Crystal & Space group & Theory & Alloy formation enthalpy from the F$\bar{4}$3m parent compounds RhCoHgAl and RhCoHgGa [meV per atom] \\
\hline
tetragonal Rh$_2$Co$_2$Hg$_2$AlGa & P$\bar{4}$m2 & MACE-MPA-0 (machine-learned potential) & 0.998 \\